Calculated properties

At the SOGGA level, a monoclinic Tl2NaKO2(010) slab (Cm) (3.5 Å thick layer) shows an ionization energy of 3.29 eV. At the HSE06 level, W substituting for Nb (site 2 of 2) in Nb2C (Pnma) (1 in 16) shows a density of states within about 0.4 eV of the Fermi level of 0.232 states/eV per atom. According to HSE06, monoclinic HgCd5Se5Te (Cm) has a calculated widest gap near the Fermi level of 1.018 eV and a calculated gap between filled and empty levels of 1.018 eV. According to r2SCAN, La_Ca (4-fold site) in orthorhombic PdCa4N2 (Cmcm) (1/16 substitution) has a substitution energy of -0.91 eV. At the r²SCAN+D3(BJ)-ATM level, tetragonal Ir2CaSiGe (P4/nmm) shows a density of states within about 0.2 eV of the Fermi level of 0.447 states/eV per atom. At the PET-OMat-S+D3(BJ) (machine-learned potential) level, trigonal Sn4HfS2Se8 (P3m1) shows a bulk modulus of 33 GPa. According to HSE06, a cubic Mn4GeS8(001) slab (F-43m) (4.6 Å thick layer) (remark: doubtful) has a calculated band gap of 0.67 eV. At the HSE06 level, a (101) film of EuRu2As2 (about 8 Å thick, with Si for the outermost As) shows a net moment of 1.42 μB/atom. At the r2SCAN level, Ru_Co (site 4 of 7) in trigonal Co7Rh6Ir (P3m1) (dopant: Ru, 14.3%) shows a density of states within about 0.4 eV of the Fermi level of 1.061 states/eV per atom, a spin polarisation near the Fermi level of -12.77 %, a net spin moment of the cell of 15.56 μB and a largest spin moment on one atom of 2.183 μB. At the PBEsol level, neutral V_Cu (site 2 of 3) in orthorhombic Zn2Cu5Au (Pbam) (32-atom supercell, referenced to the pure elements) shows a defect formation energy of 0.92 eV. At the BEEF-vdW level, a monoclinic CaBaC2O6(010) slab (P2_1/m) (10.4 Å thick layer) shows an electron affinity of 2.62 eV. According to BLYP, a trigonal Be2MgP2(11-20) slab (P-3m1) (9.1 Å thick layer) has a calculated band gap of 0.97 eV. At the SevenNet-0 (machine-learned potential) level, neutral Mn_i in trigonal MnTi2Te6 (P-3m1) (36-atom supercell, referenced to the pure elements) (remark: doubtful: it includes the strain energy of another functional's geometry) shows a defect formation energy of 0.29 eV. At the HISS+SOC level, neutral O_i in monoclinic ordered GeS0.25Te0.75 (Cm) (32 atoms per supercell) shows a calculated widest gap near the Fermi level of 0.404 eV and a calculated gap between filled and empty levels of 0.404 eV. According to r2SCAN, orthorhombic ordered Si0.5Ge0.5C (Pmn2_1) has a mean distance from Ge to its 4 nearest neighbours of 1.962 Å. At the r2SCAN level, a hexagonal Nb2CN(11-20) slab (P-6m2) (4.5 Å thick layer) shows a mean distance to the nearest neighbour of 2.032 Å, a distance between the film's outermost nuclei of 3.004 Å and a shortest distance between two atoms of 1.968 Å. According to HISS, a tetragonal ordered CdS0.5Se0.5(110) slab (I4_1/amd) (7.8 Å thick layer) (remark: doubtful: this k-mesh is coarse for a metal) has an electron affinity of 4.51 eV. At the r²SCAN+D3(BJ)-ATM level, neutral V_Bi in monoclinic BiAgSrSe3 (P2_1/m) (24-atom supercell, referenced to the pure elements) shows a defect formation energy of 3.51 eV. According to r2SCAN, a tetragonal Mg4Ca3(101) slab (I4/mmm) (11.1 Å thick layer) (remark: doubtful) has a density of states within about 0.2 eV of the Fermi level of 0.680 states/eV per atom. According to SG4, an atomically thin sheet of monoclinic MoW2S4Te2 (Cm) (1L) (remark: doubtful) has an electron affinity of 3.13 eV. At the rVV10 level, an atomically thin sheet of orthorhombic MoSeTe (Pnnm) (1L) shows an ionization energy of 5.13 eV. According to PBEsol, neutral Ga_Sb (next to 3 Al and 1 Ga) in monoclinic Al2GaSb3 (P2) (24-atom supercell, referenced to the pure elements) has a defect formation energy of 1.60 eV. According to LDA, SrCaRuH6 (F-43m) has a volume of 10.6 Å³/atom. According to MACE-MPA-0 (machine-learned potential), hexagonal Ga3MnCa3Ge2 (P-62m) has an elastic constant C44 of 40.02 GPa, a Poisson's ratio (Hill average) of 0.249, a longitudinal speed of sound in a polycrystal of 4.291 km/s, a transverse speed of sound in a polycrystal of 2.482 km/s and an elastic Debye temperature of 295.9 K. At the r2SCAN level, BNbO4 (F-43m) shows a calculated band gap of 4.96 eV. According to PET-OMat-S (machine-learned potential), rhombohedral CuNi3 (R-3m) has a volume of 11.0 Å³/atom. According to HSE06, Zn_Na in tetragonal NaBGeO4 (I-4) (1/8 substitution) has a calculated widest gap near the Fermi level of 5.635 eV and a calculated gap between filled and empty levels of 0.000 eV. At the PET-OMat-S (machine-learned potential) level, a neutral Se vacancy (site 4 of 4) in NaCr5Se8 (C2/m) (28-atom cell, from the pure elements) shows a defect formation energy of 2.02 eV. At the MS0 level, trigonal AlWV (P3m1) (remark: doubtful: it includes the strain energy of another functional's geometry) shows an energy of formation of -0.18 eV/atom. At the N12-SX level, a tetragonal ordered In0.8Al0.2As(100) slab (I-4) (14.2 Å thick layer) shows an ionization energy of 4.79 eV. At the r²SCAN+rVV10 level, the (0001) surface of FeCuO3 (R-3) (18.2 Å film) (remark: not the ground state) shows a largest spin moment on one atom of 1.984 μB. According to r2SCAN, triclinic Zr2In3Tl5Te8 (P1) has a mean electron mass of 0.47 m_e.